Relaxed structures from a DFT study of the reaction Br* + H* → HBr(g) (recombinative desorption) at facing atoms of two dimer rows (Ge-Br and Ge-H) on otherwise H-covered Ge(001)-2×1

They can include metastable forms and reference structures, such as a clean host or a free molecule. Learned potentials proposed many of the starting structures, and made any amorphous part.

A slab (BrGe112H47), relaxed in r2SCAN+rVV10 with the first 64 atoms held:
160
Lattice="16.001 0 0 0 16.001 0 0 0 25" pbc="T T F"
H 2 0.829 6
H 6 0.829 6
H 10.001 0.829 6
H 14.001 0.829 6
H 2 3.171 6
H 6 3.171 6
H 10.001 3.171 6
H 14.001 3.171 6
H 2 4.829 6
H 6 4.829 6
H 10.001 4.829 6
H 14.001 4.829 6
H 2 7.171 6
H 6 7.171 6
H 10.001 7.171 6
H 14.001 7.171 6
H 2 8.83 6
H 6 8.83 6
H 10.001 8.83 6
H 14.001 8.83 6
H 2 11.172 6
H 6 11.172 6
H 10.001 11.172 6
H 14.001 11.172 6
H 2 12.83 6
H 6 12.83 6
H 10.001 12.83 6
H 14.001 12.83 6
H 2 15.172 6
H 6 15.172 6
H 10.001 15.172 6
H 14.001 15.172 6
Ge 2 2 7
Ge 6 2 7
Ge 10.001 2 7
Ge 14.001 2 7
Ge 2 6 7
Ge 6 6 7
Ge 10.001 6 7
Ge 14.001 6 7
Ge 2 10.001 7
Ge 6 10.001 7
Ge 10.001 10.001 7
Ge 14.001 10.001 7
Ge 2 14.001 7
Ge 6 14.001 7
Ge 10.001 14.001 7
Ge 14.001 14.001 7
Ge 0 2 8.414
Ge 4 2 8.414
Ge 8.001 2 8.414
Ge 12.001 2 8.414
Ge 0 6 8.414
Ge 4 6 8.414
Ge 8.001 6 8.414
Ge 12.001 6 8.414
Ge 0 10.001 8.414
Ge 4 10.001 8.414
Ge 8.001 10.001 8.414
Ge 12.001 10.001 8.414
Ge 0 14.001 8.414
Ge 4 14.001 8.414
Ge 8.001 14.001 8.414
Ge 12.001 14.001 8.414
Ge 4.032 0 9.823
Ge 7.969 0 9.823
Ge 12.032 0 9.823
Ge 15.97 0 9.823
Ge 4.029 3.999 9.821
Ge 7.969 4.001 9.823
Ge 12.033 4 9.822
Ge 15.97 4 9.822
Ge 4.03 8 9.822
Ge 7.969 8.001 9.822
Ge 12.034 8 9.823
Ge 15.97 8.001 9.823
Ge 4.029 12.002 9.821
Ge 7.969 12.001 9.823
Ge 12.033 12.001 9.822
Ge 15.97 12.001 9.822
Ge 2 0 11.149
Ge 2 4 11.15
Ge 10.001 3.999 11.148
Ge 10.001 8.001 11.148
Ge 2 12 11.15
Ge 10.001 12.002 11.148
Ge 10.001 0 11.15
Ge 2 8 11.151
Ge 6.001 0 11.321
Ge 14.001 0 11.321
Ge 5.997 3.996 11.317
Ge 14.002 3.999 11.32
Ge 5.999 8 11.319
Ge 14.002 8 11.323
Ge 5.997 12.004 11.317
Ge 14.002 12.002 11.32
Ge 2 2 12.512
Ge 10.001 2.001 12.514
Ge 2.001 6 12.514
Ge 10.005 6.001 12.512
Ge 2.001 10.001 12.513
Ge 10.005 10 12.513
Ge 2 14.001 12.512
Ge 10 14.001 12.514
Ge 6 2 12.784
Ge 14.001 2 12.784
Ge 5.989 5.997 12.776
Ge 14.005 5.998 12.783
Ge 5.989 10.004 12.776
Ge 14.005 10.003 12.783
Ge 6 14.001 12.784
Ge 14.001 14.001 12.784
Ge 0.119 2 14.073
Ge 3.881 2 14.073
Ge 8.118 2.001 14.073
Ge 11.883 2 14.073
Ge 0.12 6.001 14.074
Ge 3.88 6.001 14.076
Ge 8.106 5.973 14.059
Ge 11.889 5.995 14.075
Ge 0.121 10 14.074
Ge 3.88 10 14.076
Ge 8.106 10.029 14.059
Ge 11.889 10.006 14.075
Ge 0.119 14.001 14.073
Ge 3.881 14 14.073
Ge 8.118 14.001 14.073
Ge 11.883 14 14.073
Ge 0.753 0 15.333
Ge 3.248 0 15.333
Ge 8.752 0 15.334
Ge 11.248 0 15.334
Ge 0.753 4 15.334
Ge 3.249 3.999 15.336
Ge 8.754 3.995 15.344
Ge 11.248 3.999 15.339
Ge 0.757 8 15.334
Ge 3.253 8 15.34
Ge 8.766 8.001 15.267
Ge 11.271 8.001 15.334
Ge 0.754 12.001 15.334
Ge 3.249 12.001 15.336
Ge 8.753 12.006 15.344
Ge 11.248 12.002 15.339
H 0.216 -0.001 16.775
H 3.784 0.001 16.775
H 8.217 0 16.775
H 11.784 0 16.776
H 0.216 3.999 16.775
H 3.785 4 16.777
H 8.209 4.004 16.78
H 11.785 4 16.78
H 0.216 8 16.774
H 3.789 8.001 16.78
H 11.749 8.001 16.794
H 0.216 12 16.775
H 3.786 12.002 16.777
H 8.208 11.996 16.779
H 11.785 12.002 16.78
Br 7.919 8 17.458

A slab (Ge112H46), relaxed in r2SCAN+rVV10 with the first 64 atoms held:
158
Lattice="16.001 0 0 0 16.001 0 0 0 25" pbc="T T F"
H 2 0.829 6
H 6 0.829 6
H 10.001 0.829 6
H 14.001 0.829 6
H 2 3.171 6
H 6 3.171 6
H 10.001 3.171 6
H 14.001 3.171 6
H 2 4.829 6
H 6 4.829 6
H 10.001 4.829 6
H 14.001 4.829 6
H 2 7.171 6
H 6 7.171 6
H 10.001 7.171 6
H 14.001 7.171 6
H 2 8.83 6
H 6 8.83 6
H 10.001 8.83 6
H 14.001 8.83 6
H 2 11.172 6
H 6 11.172 6
H 10.001 11.172 6
H 14.001 11.172 6
H 2 12.83 6
H 6 12.83 6
H 10.001 12.83 6
H 14.001 12.83 6
H 2 15.172 6
H 6 15.172 6
H 10.001 15.172 6
H 14.001 15.172 6
Ge 2 2 7
Ge 6 2 7
Ge 10.001 2 7
Ge 14.001 2 7
Ge 2 6 7
Ge 6 6 7
Ge 10.001 6 7
Ge 14.001 6 7
Ge 2 10.001 7
Ge 6 10.001 7
Ge 10.001 10.001 7
Ge 14.001 10.001 7
Ge 2 14.001 7
Ge 6 14.001 7
Ge 10.001 14.001 7
Ge 14.001 14.001 7
Ge 0 2 8.414
Ge 4 2 8.414
Ge 8.001 2 8.414
Ge 12.001 2 8.414
Ge 0 6 8.414
Ge 4 6 8.414
Ge 8.001 6 8.414
Ge 12.001 6 8.414
Ge 0 10.001 8.414
Ge 4 10.001 8.414
Ge 8.001 10.001 8.414
Ge 12.001 10.001 8.414
Ge 0 14.001 8.414
Ge 4 14.001 8.414
Ge 8.001 14.001 8.414
Ge 12.001 14.001 8.414
Ge 4.033 0 9.82
Ge 7.97 0 9.821
Ge 12.032 0 9.821
Ge 15.967 0 9.821
Ge 4.03 4.001 9.823
Ge 7.971 4.001 9.823
Ge 12.029 4.001 9.822
Ge 15.969 4.001 9.822
Ge 4.033 8 9.823
Ge 7.969 8.001 9.823
Ge 12.032 8 9.823
Ge 15.967 8.001 9.825
Ge 4.031 12 9.823
Ge 7.971 12 9.823
Ge 12.03 12 9.822
Ge 15.969 12 9.822
Ge 1.999 0 11.142
Ge 10.001 0 11.147
Ge 2.001 4 11.152
Ge 9.999 4.002 11.155
Ge 2.002 8 11.15
Ge 9.999 8.001 11.151
Ge 2.001 12 11.152
Ge 9.999 12 11.155
Ge 6.001 0 11.317
Ge 14 0 11.32
Ge 6 3.997 11.318
Ge 14 3.997 11.316
Ge 6 8 11.321
Ge 14 8 11.324
Ge 6 12.004 11.318
Ge 14 12.004 11.316
Ge 1.999 1.997 12.508
Ge 10 1.998 12.511
Ge 1.992 6.009 12.52
Ge 10.005 6.008 12.521
Ge 1.993 9.992 12.52
Ge 10.005 9.993 12.521
Ge 1.999 14.004 12.508
Ge 10 14.003 12.511
Ge 6.001 1.998 12.78
Ge 13.999 2 12.782
Ge 6.001 5.999 12.779
Ge 13.997 5.994 12.779
Ge 6.001 10.002 12.78
Ge 13.998 10.007 12.779
Ge 6.001 14.003 12.78
Ge 13.999 14.002 12.782
Ge 0.118 1.998 14.068
Ge 3.881 1.996 14.064
Ge 8.118 1.998 14.07
Ge 11.881 1.999 14.071
Ge 0.107 5.997 14.075
Ge 3.89 6.006 14.077
Ge 8.108 6.008 14.08
Ge 11.89 5.998 14.079
Ge 0.108 10.004 14.075
Ge 3.891 9.995 14.078
Ge 8.108 9.993 14.08
Ge 11.891 10.002 14.079
Ge 0.118 14.003 14.067
Ge 3.882 14.005 14.064
Ge 8.118 14.003 14.07
Ge 11.881 14.001 14.071
Ge 0.752 0 15.33
Ge 3.247 0 15.331
Ge 8.751 0 15.333
Ge 11.247 0 15.332
Ge 0.754 3.997 15.329
Ge 3.249 3.997 15.321
Ge 8.749 4 15.327
Ge 11.244 3.998 15.333
Ge 0.736 8.001 15.332
Ge 11.255 8 15.334
Ge 0.754 12.004 15.329
Ge 3.249 12.005 15.321
Ge 8.75 12.001 15.327
Ge 11.245 12.003 15.333
Ge 3.252 8 15.367
Ge 8.739 8 15.374
H 0.216 -0.001 16.772
H 3.785 0 16.772
H 8.215 0 16.775
H 11.783 0.001 16.774
H 0.222 3.99 16.772
H 3.784 3.987 16.763
H 8.214 3.996 16.768
H 11.776 3.996 16.776
H 0.181 8 16.767
H 11.803 8.001 16.773
H 0.221 12.009 16.772
H 3.784 12.016 16.763
H 8.214 12.003 16.768
H 11.776 12.007 16.776

A slab (Ge112H46), relaxed in r2SCAN+rVV10 with the first 64 atoms held:
158
Lattice="16.001 0 0 0 16.001 0 0 0 25" pbc="T T F"
H 2 0.829 6
H 6 0.829 6
H 10.001 0.829 6
H 14.001 0.829 6
H 2 3.171 6
H 6 3.171 6
H 10.001 3.171 6
H 14.001 3.171 6
H 2 4.829 6
H 6 4.829 6
H 10.001 4.829 6
H 14.001 4.829 6
H 2 7.171 6
H 6 7.171 6
H 10.001 7.171 6
H 14.001 7.171 6
H 2 8.83 6
H 6 8.83 6
H 10.001 8.83 6
H 14.001 8.83 6
H 2 11.172 6
H 6 11.172 6
H 10.001 11.172 6
H 14.001 11.172 6
H 2 12.83 6
H 6 12.83 6
H 10.001 12.83 6
H 14.001 12.83 6
H 2 15.172 6
H 6 15.172 6
H 10.001 15.172 6
H 14.001 15.172 6
Ge 2 2 7
Ge 6 2 7
Ge 10.001 2 7
Ge 14.001 2 7
Ge 2 6 7
Ge 6 6 7
Ge 10.001 6 7
Ge 14.001 6 7
Ge 2 10.001 7
Ge 6 10.001 7
Ge 10.001 10.001 7
Ge 14.001 10.001 7
Ge 2 14.001 7
Ge 6 14.001 7
Ge 10.001 14.001 7
Ge 14.001 14.001 7
Ge 0 2 8.414
Ge 4 2 8.414
Ge 8.001 2 8.414
Ge 12.001 2 8.414
Ge 0 6 8.414
Ge 4 6 8.414
Ge 8.001 6 8.414
Ge 12.001 6 8.414
Ge 0 10.001 8.414
Ge 4 10.001 8.414
Ge 8.001 10.001 8.414
Ge 12.001 10.001 8.414
Ge 0 14.001 8.414
Ge 4 14.001 8.414
Ge 8.001 14.001 8.414
Ge 12.001 14.001 8.414
Ge 4.035 0 9.822
Ge 7.97 0 9.821
Ge 12.024 0 9.82
Ge 15.96 0 9.823
Ge 4.047 4.003 9.825
Ge 7.984 3.999 9.82
Ge 12.021 4 9.822
Ge 15.962 4.007 9.831
Ge 4.047 8 9.821
Ge 7.979 8.001 9.821
Ge 12.017 8 9.82
Ge 15.944 8.001 9.818
Ge 4.047 11.997 9.825
Ge 7.984 12.002 9.82
Ge 12.021 12.001 9.822
Ge 15.963 11.994 9.83
Ge 1.996 0 11.138
Ge 2.013 3.989 11.149
Ge 1.993 8 11.116
Ge 2.013 12.011 11.149
Ge 9.997 0 11.152
Ge 10 4.015 11.168
Ge 9.999 8.001 11.164
Ge 10 11.986 11.168
Ge 6.001 0 11.319
Ge 13.99 0 11.319
Ge 6.019 3.998 11.317
Ge 13.985 3.999 11.32
Ge 6.009 8.001 11.321
Ge 13.98 8.001 11.322
Ge 6.019 12.003 11.318
Ge 13.986 12.002 11.32
Ge 1.995 1.991 12.515
Ge 9.994 2.001 12.509
Ge 1.958 6.024 12.507
Ge 9.978 6.013 12.539
Ge 1.959 9.977 12.507
Ge 9.979 9.989 12.539
Ge 1.996 14.009 12.515
Ge 9.995 14 12.509
Ge 6.019 1.999 12.78
Ge 13.975 1.999 12.78
Ge 6.097 5.998 12.776
Ge 13.933 5.998 12.78
Ge 6.097 10.003 12.777
Ge 13.933 10.003 12.78
Ge 6.019 14.002 12.78
Ge 13.975 14.002 12.781
Ge 3.953 5.929 14.022
Ge 3.953 10.072 14.023
Ge 0.099 1.991 14.059
Ge 3.889 1.989 14.059
Ge 8.124 2.014 14.082
Ge 11.865 2.008 14.08
Ge 0.054 5.975 14.056
Ge 11.845 6.042 14.109
Ge 0.055 10.026 14.056
Ge 11.845 9.959 14.109
Ge 0.099 14.01 14.059
Ge 3.889 14.012 14.059
Ge 8.125 13.987 14.082
Ge 11.865 13.993 14.08
Ge 8.152 6.138 14.161
Ge 8.153 9.864 14.161
Ge 3.13 8 14.953
Ge 0.745 0 15.332
Ge 3.241 0 15.336
Ge 8.744 0 15.33
Ge 11.241 0 15.331
Ge 0.724 3.993 15.323
Ge 3.214 3.981 15.317
Ge 8.727 4.041 15.313
Ge 11.227 4.012 15.329
Ge 0.645 8.001 15.29
Ge 0.725 12.008 15.323
Ge 3.214 12.021 15.318
Ge 8.727 11.96 15.313
Ge 11.227 11.989 15.329
Ge 11.117 8.001 15.403
Ge 8.567 8 15.81
H 3.778 4.041 16.746
H 11.884 8.001 16.745
H 3.779 11.963 16.746
H 0.209 -0.001 16.773
H 3.777 0 16.777
H 8.212 -0.001 16.774
H 11.777 0.001 16.774
H 0.209 4.004 16.772
H 8.219 3.98 16.765
H 11.767 3.988 16.77
H 0.336 8.001 16.795
H 0.209 11.995 16.772
H 8.219 12.02 16.766
H 11.766 12.014 16.77

A slab (Ge112H46), relaxed in r2SCAN+rVV10 with the first 64 atoms held:
158
Lattice="16.001 0 0 0 16.001 0 0 0 25" pbc="T T F"
H 2 0.829 6
H 6 0.829 6
H 10.001 0.829 6
H 14.001 0.829 6
H 2 3.171 6
H 6 3.171 6
H 10.001 3.171 6
H 14.001 3.171 6
H 2 4.829 6
H 6 4.829 6
H 10.001 4.829 6
H 14.001 4.829 6
H 2 7.171 6
H 6 7.171 6
H 10.001 7.171 6
H 14.001 7.171 6
H 2 8.83 6
H 6 8.83 6
H 10.001 8.83 6
H 14.001 8.83 6
H 2 11.172 6
H 6 11.172 6
H 10.001 11.172 6
H 14.001 11.172 6
H 2 12.83 6
H 6 12.83 6
H 10.001 12.83 6
H 14.001 12.83 6
H 2 15.172 6
H 6 15.172 6
H 10.001 15.172 6
H 14.001 15.172 6
Ge 2 2 7
Ge 6 2 7
Ge 10.001 2 7
Ge 14.001 2 7
Ge 2 6 7
Ge 6 6 7
Ge 10.001 6 7
Ge 14.001 6 7
Ge 2 10.001 7
Ge 6 10.001 7
Ge 10.001 10.001 7
Ge 14.001 10.001 7
Ge 2 14.001 7
Ge 6 14.001 7
Ge 10.001 14.001 7
Ge 14.001 14.001 7
Ge 0 2 8.414
Ge 4 2 8.414
Ge 8.001 2 8.414
Ge 12.001 2 8.414
Ge 0 6 8.414
Ge 4 6 8.414
Ge 8.001 6 8.414
Ge 12.001 6 8.414
Ge 0 10.001 8.414
Ge 4 10.001 8.414
Ge 8.001 10.001 8.414
Ge 12.001 10.001 8.414
Ge 0 14.001 8.414
Ge 4 14.001 8.414
Ge 8.001 14.001 8.414
Ge 12.001 14.001 8.414
Ge 4.03 0 9.821
Ge 7.966 0 9.822
Ge 12.042 0 9.823
Ge 15.978 0 9.82
Ge 4.017 3.999 9.82
Ge 7.954 4.004 9.825
Ge 12.039 4.007 9.83
Ge 15.98 4 9.822
Ge 4.022 8 9.821
Ge 7.954 8.001 9.821
Ge 12.057 8 9.818
Ge 15.984 8.001 9.82
Ge 4.017 12.002 9.82
Ge 7.954 11.998 9.825
Ge 12.039 11.994 9.831
Ge 15.981 12.001 9.822
Ge 10.004 0 11.138
Ge 9.988 3.989 11.149
Ge 10.007 8.001 11.117
Ge 9.988 12.012 11.149
Ge 2.004 0 11.152
Ge 2 4.015 11.168
Ge 2.001 8 11.164
Ge 2.001 11.986 11.168
Ge 6 0 11.319
Ge 14.011 0 11.319
Ge 5.982 3.998 11.318
Ge 14.016 3.999 11.32
Ge 5.991 8 11.321
Ge 14.022 8 11.322
Ge 5.982 12.004 11.317
Ge 14.016 12.002 11.32
Ge 2.006 2.001 12.509
Ge 10.005 1.992 12.515
Ge 2.022 6.012 12.539
Ge 10.041 6.023 12.506
Ge 2.022 9.988 12.539
Ge 10.043 9.977 12.507
Ge 2.006 14 12.509
Ge 10.005 14.01 12.515
Ge 5.982 1.999 12.78
Ge 14.027 1.999 12.781
Ge 5.904 5.998 12.777
Ge 14.068 5.998 12.78
Ge 5.904 10.003 12.776
Ge 14.069 10.003 12.78
Ge 5.982 14.002 12.78
Ge 14.027 14.002 12.78
Ge 8.048 5.929 14.023
Ge 8.048 10.072 14.023
Ge 0.135 2.008 14.08
Ge 3.876 2.013 14.082
Ge 8.111 1.989 14.059
Ge 11.901 1.991 14.059
Ge 0.155 6.042 14.109
Ge 11.945 5.975 14.056
Ge 0.155 9.959 14.109
Ge 11.947 10.026 14.057
Ge 0.135 13.993 14.08
Ge 3.876 13.987 14.082
Ge 8.111 14.013 14.059
Ge 11.902 14.01 14.059
Ge 3.847 6.137 14.161
Ge 3.848 9.864 14.161
Ge 8.871 8.001 14.953
Ge 0.76 0 15.332
Ge 3.256 0 15.33
Ge 8.76 0 15.336
Ge 11.255 0 15.332
Ge 0.774 4.012 15.329
Ge 3.273 4.041 15.313
Ge 8.786 3.98 15.318
Ge 11.276 3.993 15.323
Ge 11.355 8.001 15.29
Ge 0.774 11.989 15.329
Ge 3.273 11.96 15.313
Ge 8.787 12.021 15.318
Ge 11.277 12.009 15.323
Ge 0.883 8 15.403
Ge 3.434 8.001 15.809
H 8.222 4.038 16.746
H 0.115 8 16.745
H 8.223 11.96 16.746
H 0.224 -0.001 16.774
H 3.788 0.001 16.774
H 8.224 0 16.778
H 11.792 0.001 16.773
H 0.234 3.987 16.77
H 3.781 3.981 16.766
H 11.792 4.006 16.772
H 11.664 8 16.796
H 0.234 12.013 16.77
H 3.781 12.021 16.765
H 11.792 11.997 16.772
